Computed values

optB88-vdW//rev-vdW-DF2 gives the HCHO adsorbate on Rh(111) precovered with acetylacetonate (acac) at an areal density of 1.9 nm⁻² (1.57 nm² cell, acac: acetylacetonate) (remark: the same calculation in rev-vdW-DF2 missed its lab check on clean surfaces; the clean surface's cell may differ in width) a change in E_ads with respect to the pristine surface (positive = less strongly bound) of -0.03 eV.
r²SCAN predicts that interstitial Ar (Ar(i)) in orthorhombic YF3 (remark: the guest may have taken a host atom's site; this charge state isn't settled) has a Bader charge of the Ar atom in charge state +1 of 0.03 e.
harmonic transition-state theory on r2SCAN+rVV10//rev-vdW-DF2 predicts that the elementary step Al(C2H5)3* → Al(C2H5)2* + C2H5* on RhAl(110) (Al/Rh termination) precovered with 4.0 C2H5 per nm² (simulation cell of 1.01 nm² in the surface plane) (remark: the same calculation in rev-vdW-DF2 missed its lab check on clean surfaces' barriers; the barrier may be too high, as the path starts above the reactants' lowest state; the layer rearranges into a higher form than its reference, and a lower one may exist; the saddle is mainly another motion than the bond's breaking; may be too fast, as any rise to the separated fragments isn't counted) has a log10(reaction probability per collision from the gas) at 300 °C, site blocking by the layer ignored of -1.9.
HSE06 (relaxed in HSE06) gives O interstitial in amorphous Ga-Zn-O (Ga:Zn = 2:1) (at a site where it rests at charge 0 as a peroxide ion, with O bonded to Ga at 1.95 Å, Zn at 2.03 Å, Ga at 2.03 Å, and O bonded to Ga at 1.99 Å, Zn at 2.22 Å) (remark: a learned potential made the glass; not checked against measurements, and a related check on crystals missed; one site in one model; includes a lasting rearrangement of the glass; a lower form of another sort isn't counted) a (-/2-) charge transition level below the CBM of 2.43 eV and a (-/2-) charge transition level above the VBM of 0.81 eV.
HSE gives a germanium divacancy (V(Ge)–V(Ge)) in zincblende SiGe (atomically ordered alloy, net magnetization 0 μB/cell (q = 0), 1 μB/cell (q = -1)) (remark: the same atoms are lower as another defect; the spin is unsure; may be a broken-symmetry spin state; such barriers missed their lab check, and real ones can be far lower) a Marcus barrier for hole capture in charge state -1 of 0.06 eV.
DD-PBE0 on HSE06 geometries gives a substitutional F impurity at the O site next to a substitutional Al impurity at the Si site (F(O)–Al(Si)) in zircon-type ZrSiO4 (charge -1, spin 1/2, about Cs symmetry, nucleus: O with 1 Si at 1.61 Å and 2 Zr at 2.19 to 2.21 Å, 2.21 Å from the atom with the most spin, mean of 2 alike) a ¹⁷O isotropic hyperfine coupling constant of 5.78 MHz, an electron–nuclear dipolar coupling constant T for ¹⁷O (A∥ = A_iso + 2T) of -1.94 MHz and a net unpaired spin inside the atomic Voronoi polyhedron of 0.042 electrons.
DD-PBE0 on HSE06 geometries predicts that a substitutional Li impurity at the Ga site next to a substitutional Ca impurity at the Ga site (Li(Ga)–Ca(Ga)) in beta-Ga2O3 (C2/m) (charge 0, spin 1/2, on the Ga site with 4 O at a mean 1.84 Å and the Ga site with 6 O at a mean 2.00 Å, about C1 symmetry, nucleus: Ga with 6 O at 1.92 to 2.18 Å, 2.18 Å from the atom with the most spin) (remark: the isotropic part lacks core polarization) has a ⁶⁹Ga isotropic hyperfine coupling of -15.8 MHz and a ⁶⁹Ga anisotropic hyperfine parameter b (A∥ = a + 2b) of 0.96 MHz.
r2SCAN+rVV10 gives a single Ti_ad on Si(111) with all top-layer Si atoms singly F-terminated (remark: this method missed its lab check on metal adatoms; the adatom is metastable, as it's lower once it enters or rearranges the surface; an idealized termination) an atomic adsorption energy with respect to the isolated atom (negative means binding) of -2.709 eV.